DFT results

HZO [Pc, no. 7], iron substitutional on hafnium (FeHf), polar orthorhombic phase, Hf and Zr in alternate (001) planes, charge -1, spin 5/2, about C1 symmetry, nucleus: O with 1 Fe at 2.10 Å, 2 Zr at 2.13 to 2.29 Å and 1 Hf at 2.23 Å, 2.1 Å from the atom with the most spin | HSE06 | ¹⁷O isotropic hyperfine coupling constant -9.13 MHz | ¹⁷O anisotropic hfi parameter (A∥ − a)/2 -2.37 MHz | ¹⁷O quadrupole coupling constant 1.12 MHz | quadrupolar asymmetry parameter ηQ 0.61 | net spin within the atom's Voronoi cell 0.081 electrons | s-orbital spin population in the atom's PAW sphere 0.006 electrons
a-Al2O3/a-InGaZnO4 stack, O atom (bonded to 1 Ga at 1.87 Å, 2 Zn at 2.04 to 2.17 Å and 1 In at 2.17 Å; 3.5 Å from the defect's centre; 4.1 Å into the amorphous InGaZnO4 from the interface) at interstitial H (charge +1; 4.7 Å into the amorphous InGaZnO4 from the interface) in a stack | HSE06 ΔSCF (remark: atoms' shifts narrowly missed their lab check; one small model of the interface; includes a wider rearrangement of the stack; not converged with the cell's size) | defect-induced shift in the O 1s binding energy of the same atom 0.44 eV
cluster of 6 Ru atoms on the bare monoclinic ZrO2(-111) surface, most stable configuration found, no reaction with the surface | rev-vdW-DF2 (remark: the same calculation in r2SCAN+rVV10 missed its lab check) | energy per metal atom referenced to the bulk phase of the metal 2.27 eV | cluster binding energy per atom with respect to atoms in vacuum (> 0 if bound) 4.89 eV | E_frag (4 + 2 atoms, fragments adsorbed) 3.86 eV | E_frag (3 + 3 atoms, fragments adsorbed) 4.22 eV
Al(CH3) on RhAl(110) with mixed Al/Rh termination, 1.01 nm² surface supercell | rev-vdW-DF2 | WF at 1.0 per nm² 4.75 eV | q_Bader per adsorbate (average, 1.0 nm⁻²) 1.07 e | WF at 2.0 per nm² 4.54 eV | q_Bader per adsorbate (average, 2.0 nm⁻²) 1.07 e | WF at 4.0 per nm² 4.25 eV | q_Bader per adsorbate (average, 4.0 nm⁻²) 1.07 e
Mo at the (11-24)[1-100] symmetric tilt grain boundary of hcp Ru, Ru-site substitution, d = 1.2 Å from the GB plane, GB area per solute 0.65 nm² | r²SCAN (remark: this method missed its lab check) | solute segregation energy, referenced to a substitutional site in bulk Ru (negative values favour segregation) -0.10 eV
rutile (titanium dioxide), oxygen vacancy defect (VO), charge 0, spin 1, about C1 symmetry, nucleus: O with 3 Ti at 1.88 to 2.03 Å, 2.03 Å from the atom with the most spin | HSE06 | ¹⁷O isotropic hyperfine coupling constant 3.01 MHz | ¹⁷O anisotropic hfi parameter (A∥ − a)/2 -1.35 MHz | net spin within the atom's Voronoi cell 0.014 electrons | s-orbital spin population in the atom's PAW sphere -0.001 electrons | PAW-sphere p spin population of the atom -0.008 electrons
non-crystalline Al2O3 with 7.2 surface OH groups per square nanometer, reaction Mo(CO)6 → Mo(CO)5* + CO at a full inhibitor layer of acetylacetone (enol) (bound by Hacac + OH* → C5H7O2* + H2O; 3.6 per nm²), less one molecule per cell,, 10 Pa gas pressure, 1.11 nm² cell | transition-state theory on ωB97M-V//r2SCAN+rVV10 (remark: not checked against measurements; one patch of a glass that a learned potential made; the slab has a lower form; with estimated vibrations) | common logarithm of the forward reaction rate coefficient (per second, from the adsorbed state) at 250 °C -1.2
SiO2(101) (α-cristobalite, 4.9 single silanols/nm²), band of the rock of CH3 bonded to C (the 2nd highest in wavenumber of 3 such; 2 modes per cell) at the reacting site after the step O-H* + Hf(NEtMe)4 → O-Hf(NEtMe)3* + HNEtMe, 1.6 nm² supercell | r2SCAN+rVV10 (remark: such values missed their lab check in r2SCAN+rVV10; the product may have lower forms) | harmonic freq. (intensity-weighted avg.) 894 cm^-1 | vibrational wavenumber in the harmonic approximation with hydrogen exchanged for deuterium 731 cm^-1
tetragonal (P42/nmc) Hf0.5Zr0.5O2, clamped to the polar phase's (001) plane at -1% biaxial strain, in its own lowest orientation, one quasi-random Hf16Zr16O64 cell | LDA (remark: not checked against measurements) | orientationally averaged ε∞ 5.40
SnSe2/Ga2Se3 heterobilayer with polar α-In2Se3-type Ga2Se3, 1×1 on 1×1 unit cells, mismatch taken up by the polar layer, its dipole directed away from SnSe2, which is on the side with sixfold coordination | r2SCAN+rVV10 (remark: not checked against measurements) | valence band offset (SnSe2 VBM minus polar-layer VBM) 0.147 eV | Ev of SnSe2 (vacuum level below the polar layer set to zero) -5.081 eV | conduction band offset of SnSe2 relative to the polar layer -0.150 eV | conduction band minimum of SnSe2 relative to the vacuum level below the polar layer -3.968 eV
BiPtSe [P213, no. 198], r2SCAN-relaxed structure | r2SCAN + Boltzmann transport with a constant mean free path (remark: this method missed its lab check; the mean Hall coefficient's sign depends on the scattering that is assumed; the bands' parts of the mean Hall coefficient nearly cancel, so unequal scattering could change even its sign) | initial slope dρ_H/dB of the ordinary Hall resistivity at 295 K (negative if electron-like) 2.13 ×10⁻¹⁰ m³/C
dissociation of adsorbed CH3C(O)CHCCH2 into adsorbed CH3CCHCCH2 and an adsorbed O atom on Si-terminated PtSi(011) (axes b < a < c) | harmonic transition-state theory on RPBE//rev-vdW-DF2 (remark: the surface itself rearranges) | log10 of the reverse rate constant in s⁻¹ at 300 °C, per site at unit coverages -2.8
the reaction Al(C2H5)2Cl* → Al(C2H5)2* + Cl* on Al/Ir-terminated IrAl(110) | RPBE//rev-vdW-DF2 | forward activation barrier from the adsorbed reactant 0.32 eV | transition-state level on the energy profile, with the gas-phase reactant as zero -0.45 eV
otherwise Cl-covered Si(001)-2×1, reaction BH3(g) → BH2* + H* (dissociative adsorption) at the two atoms of one dimer (bare Si and bare Si), 2.36 nm² cell | RPBE//r2SCAN+rVV10 (remark: r2SCAN+rVV10 missed its lab check on barriers; a higher saddle may lie on the way; the saddle covers only a later part of the step) | ΔE‡ (from the start of the path) 0.04 eV | ΔE‡ measured from the infinitely separated reactants -1.66 eV | reverse reaction barrier 0.06 eV
adsorbed CH3C(CH2)CH3 on W(110) | detailed balance with unit sticking on RPBE//rev-vdW-DF2 (remark: the same calculation in rev-vdW-DF2 missed its lab check on binding energies) | log10(k_des/s⁻¹) at 200 °C 12.2 | log10(k_des/s⁻¹) at 300 °C 13.2 | log10(k_des/s⁻¹) at 400 °C 13.9
zincblende SiGe [F-43m, no. 216], vacancy-boron pair (VSi–BGe), alloy with ordered site occupancies, energetically preferred defect structure taken separately for each charge | HSE06 (remark: the spin is unsure; not checked against measurements) | ε(0/-1) − E_VBM at ΔV/V = -1.5% (hydrostatic) 0.435 eV | ε(0/-1) − E_VBM at ΔV/V = +1.5% (hydrostatic) 0.439 eV | defect level (0/-1) above Ev with -2% biaxial strain in the (001) plane, in the energetically preferred orientation 0.492 eV | defect level (0/-1) above Ev with +2% biaxial strain in the (001) plane, in the energetically preferred orientation 0.330 eV | defect level E(0/-1) − Ev in the most stable orientation, uniaxially stressed along [110] to -1% strain 0.462 eV | defect level E(0/-1) − Ev in the most stable orientation, uniaxially stressed along [110] to +1% strain 0.423 eV
gas-phase CdBr2 fragmenting into CdBr and atomic bromine | PBE0-D3(BJ)//ωB97X-D3(BJ) (remark: not checked against measurements) | BDE(0 K) 3.39 eV
tetragonal barium titanate [P4mm, no. 99], lanthanum substitutional on barium (LaBa), μi = μi(pure element) for every species | r2SCAN with HSE06 band edges (remark: the perfect host is probably unstable at 0 K; not checked against measurements) | formation energy with the Fermi level at midgap -2.62 eV | lowest-formation-energy charge state at midgap 1 e
cubic diamond (carbon), interstitial lithium (Li_i), 1E20 defects/cc, defect charge +1, free-carrier scattering off | PBEsol (partly with r2SCAN force constants) + T-matrix and Boltzmann transport (remark: the same calculation in r2SCAN missed its lab check on dopants that give free carriers; from a small supercell, whose images affect the defect strongly) | average phonon-defect scattering rate at 4 THz due to force-constant changes only 0.036 ns⁻¹ | average phonon-defect scattering rate at 6 THz due to force-constant changes only 0.19 ns⁻¹ | average phonon-defect scattering rate at 8 THz due to force-constant changes only 0.63 ns⁻¹ | average phonon-defect scattering rate at 12 THz due to force-constant changes only 3.4 ns⁻¹ | average phonon-defect scattering rate at 16 THz due to force-constant changes only 13 ns⁻¹ | average phonon-defect scattering rate at 24 THz due to force-constant changes only 50 ns⁻¹
rupture of the Si–N bond of Si(OH)3-N(SiH3)2 (a model cluster for silicon nitride) by a water molecule with the aid of ethane-1,2-diamine in aqueous solution, microsolvated by 3 extra waters, 1 mol/L etchant, associative route | ωB97M-V/SMD//B3LYP-D4 (remark: this method missed its lab check; ωB97M-V's Si-N barriers are far below those from measured etch rates) | activation free energy at 25 °C (largest rise from the reactants or any earlier minimum) 63.5 kJ/mol | log10 of the reaction rate per bond in 1/s from the Eyring equation at 25 °C with 1 M etchant 1.7 | common logarithm of the per-bond second-order rate constant k2 in L mol⁻¹ s⁻¹ (Eyring theory, 25 °C, infinite dilution) 1.7
WO3(001) (monoclinic, clean surface), ordered monolayer of the phosphonic acid C2H7O3P (R-PO(OH)2 → RPO3H* + H*, R = ethyl, H* on a surface anion), 3.69 molecules/nm², 2 per cell | BEEF-vdW on rev-vdW-DF2 geometries (remark: not checked against measurements; protons moved, so the layer isn't quite the equation's product) | average reaction energy per adsorbate (uncoated surface and gas as reference, negative = favourable) -1.43 eV
WCoB [Pnma], r2SCAN structure, axes b < a < c | PBEsol | mean Fermi velocity vF 2.74 ×10⁵ m/s
a-InGaZnO4 (cooling rate 3 K/ps), O atom (neighbours Zn at 1.98 Å (which has 4 O), In at 2.03 Å (4 O), In at 2.13 Å (6 O); 2.42 Å from the defect) at an O vacancy (charge +2; the missing O was bonded to 1 In, 1 Ga and 2 Zn; nearest metals Zn at 2.1 Å, Zn at 2.3 Å, In at 2.5 Å, Zn at 3.0 Å and Ga at 3.1 Å), 1 eV broadening applied, energy calibrant: measured ZnO peak | r2SCAN with a full core hole (remark: such values missed their lab check; a learned potential made the glass; includes a lasting rearrangement of the glass) | leading-edge position of the O K-edge XAS at σ_abs = 0.25 Mb 530.97 eV | intensity-weighted mean energy of the O K-edge absorption (528–548 eV) 538.04 eV | 1st peak energy in O K-XANES (of 2 peaks) 533.2 eV | position of the 2nd of 2 oxygen K-edge absorption peaks 540.3 eV
SiHBr3 adsorbate on a Mo/Si-terminated (110) slab of tetragonal MoSi2 | r2SCAN+rVV10//rev-vdW-DF2 (remark: the same calculation in rev-vdW-DF2 missed its lab check on binding energies) | harmonic Gibbs free energy of adsorption at 10 Pa and 200 °C -1.00 eV | harmonic Gibbs free energy of adsorption at 10 Pa and 300 °C -0.74 eV | harmonic Gibbs free energy of adsorption at 10 Pa and 400 °C -0.48 eV
rutile germanium dioxide, fluorine-arsenic pair (FO–AsGe), charge-state-specific ground-state geometry | HSE06 (remark: the pair may not be bound; not checked against measurements) | minimum eigenvalue of the elastic dipole tensor P(q = +2), electron chemical potential at the VBM (positive for a defect that expands the host) 1.0 eV | elastic dipole tensor, middle principal component, q = +2, EF at VBM, positive if the defect expands the lattice 1.3 eV | elastic dipole tensor, max. principal value (q = +2, EF at VBM, > 0 for expansion) 8.3 eV
the reaction RhH(PF3)* → Rh(PF3)* + H* on Si-terminated MnP-type RhSi(011) (axes b < a < c) | optB88-vdW//rev-vdW-DF2 (remark: this method puts whole depositions too far uphill) | ΔEr (each adsorbed species calculated separately) 0.11 eV
gas-phase AsHF fragmenting into AsF and atomic hydrogen | CCSD(T)//ωB97X-D3(BJ) (remark: not checked against measurements) | BDE(0 K) 2.76 eV
chain-C6 adsorbed on Al/Co-terminated CoAl(110), chain-C6: a chain of bare carbon atoms | rev-vdW-DF2 | shortest C–Co bond length between adsorbate and surface 1.83 angstrom | shortest C–Al bond length between adsorbate and surface 2.44 angstrom | max. C-C bond length (adsorbate) 1.32 angstrom
methyl-terminated OSG (SiCOH) with Me/Si ≈ 0.67 (Si27C18O45H54 cell), one He atom, most stable site in a single supercell, center 2.83 Å from the nearest unperturbed host atom, shortest guest–host distance d(He–H) = 2.83 Å | r2SCAN+rVV10 (remark: not checked against measurements; the glass is a bond-switching model) | solution energy E_sol (gas-phase reference, negative = bound) -0.04 eV | zero-point energy (ZPE) contribution to the energy of solution 0.01 eV
an adlayer of CH3C on Al/Sc-terminated Al3Sc(111), 1.16 nm² cell | r2SCAN+rVV10//rev-vdW-DF2 (remark: not checked against measurements; the surface itself rearranges; lies above a mixture of thinner and denser layers in rev-vdW-DF2) | mean reaction energy per adsorbate for forming the adlayer from CH4(g) and H2(g), at 7.7 nm⁻² 2.28 eV
H interstitial near where Al2O3 meets the (0001) face of GaN, a-Al2O3 on Ga-face GaN(0001), interface 1, 5.1 Å into the a-Al2O3, 1 O neighbours for q = +1, 1 Al for q = -1 | HISS (remark: one site in one model; one charge is only metastable; includes a wider rearrangement of the stack; the H stays a proton, with its electrons on the stack's own atoms; the same calculation in HSE06 missed its lab check) | energy of the +1/0 transition level relative to the valence-band edge of GaN 5.63 eV
Si(NH2)3-NHSiF3 + H3O⁺ acid hydrolysis reaction in water (Si–N cleavage, silicon nitride cluster model), microsolvated by 3 extra waters, 1 mol/L etchant, associative route | PBE0-D3(BJ)/SMD//B3LYP-D4 (remark: this method missed its lab check) | ΔG(isolated reactants → TS4 with 3 H transfers) at 25 °C -28.3 kJ/mol | free energy ΔG of the fourth reaction intermediate referenced to infinitely separated reactants (adduct, 25 °C) -103.0 kJ/mol | Gibbs energy of the fifth transition state relative to the separated reactants (Si-N breaks and H transfer, 25 °C) 2.3 kJ/mol | relative Gibbs energy of the post-reaction complex (25 °C, separated reactants as zero) -100.4 kJ/mol